First-principles data

- DyCo2B2 [I4/mmm]: r²SCAN Dy-projected ⟨ω_ph⟩ 112 1/cm, Co-projected ⟨ω_ph⟩ 274 1/cm, B-projected ⟨ω_ph⟩ 528 1/cm
- Tl2MnF5·H2O [Cmcm]: r2SCAN+U+rVV10 Tl-projected ⟨ω_ph⟩ 50 1/cm, Mn-projected ⟨ω_ph⟩ 300 1/cm, O-projected ⟨ω_ph⟩ 355 1/cm, H-projected ⟨ω_ph⟩ 1689 1/cm, F-projected ⟨ω_ph⟩ 255 1/cm
- ordered Ba0.5Sr0.5Si2 [Pnma]: r²SCAN Ba-projected ⟨ω_ph⟩ 85 1/cm, Sr-projected ⟨ω_ph⟩ 84 1/cm, Si-projected ⟨ω_ph⟩ 247 1/cm
- BaLa2MnS5 [I4/mcm]: r²SCAN Ba-projected ⟨ω_ph⟩ 69 1/cm, La-projected ⟨ω_ph⟩ 107 1/cm, Mn-projected ⟨ω_ph⟩ 186 1/cm, S-projected ⟨ω_ph⟩ 203 1/cm
- LiHoSe2 [R-3m]: r²SCAN Li-projected ⟨ω_ph⟩ 181 1/cm, Ho-projected ⟨ω_ph⟩ 103 1/cm, Se-projected ⟨ω_ph⟩ 137 1/cm
- Sr3PbF8 [I4/mmm]: r²SCAN Sr-projected ⟨ω_ph⟩ 146 1/cm, Pb-projected ⟨ω_ph⟩ 83 1/cm, F-projected ⟨ω_ph⟩ 237 1/cm
- Na2Ba2B10O17(OH)2 [C2]: r²SCAN Na-projected ⟨ω_ph⟩ 156 1/cm, Ba-projected ⟨ω_ph⟩ 108 1/cm, H-projected ⟨ω_ph⟩ 1685 1/cm, B-projected ⟨ω_ph⟩ 881 1/cm, O-projected ⟨ω_ph⟩ 562 1/cm
- SrSO4 [P6422]: r²SCAN Sr-projected ⟨ω_ph⟩ 137 1/cm, S-projected ⟨ω_ph⟩ 688 1/cm, O-projected ⟨ω_ph⟩ 501 1/cm
- ScCoB4 [Pbam]: r²SCAN Sc-projected ⟨ω_ph⟩ 248 1/cm, Co-projected ⟨ω_ph⟩ 255 1/cm, B-projected ⟨ω_ph⟩ 637 1/cm
- Ba2FeRuO6 [Fm-3m]: r2SCAN+U Ba-projected ⟨ω_ph⟩ 118 1/cm, Fe-projected ⟨ω_ph⟩ 209 1/cm, Ru-projected ⟨ω_ph⟩ 258 1/cm, O-projected ⟨ω_ph⟩ 377 1/cm
- Hf3N4 (hafnium(IV) nitride) [C2/m]: r²SCAN Hf-projected ⟨ω_ph⟩ 154 1/cm, N-projected ⟨ω_ph⟩ 521 1/cm
- La2AgS4 [P21/c]: r²SCAN Ag-projected ⟨ω_ph⟩ 83 1/cm, La-projected ⟨ω_ph⟩ 105 1/cm, S-projected ⟨ω_ph⟩ 221 1/cm
- CsCdBr3 (cesium cadmium bromide) [P63/mmc]: r2SCAN+rVV10 Cs-projected ⟨ω_ph⟩ 43 1/cm, Cd-projected ⟨ω_ph⟩ 98 1/cm, Br-projected ⟨ω_ph⟩ 93 1/cm
- Zr5AgSn3 [P63/mcm]: r²SCAN Zr-projected ⟨ω_ph⟩ 148 1/cm, Ag-projected ⟨ω_ph⟩ 92 1/cm, Sn-projected ⟨ω_ph⟩ 131 1/cm
- CoIn2O4 (cobalt indate) [Fd-3m]: r2SCAN+U Co-projected ⟨ω_ph⟩ 192 1/cm, In-projected ⟨ω_ph⟩ 179 1/cm, O-projected ⟨ω_ph⟩ 426 1/cm
- OsOCl2 [Immm]: r2SCAN+rVV10 Os-projected ⟨ω_ph⟩ 164 1/cm, O-projected ⟨ω_ph⟩ 540 1/cm, Cl-projected ⟨ω_ph⟩ 235 1/cm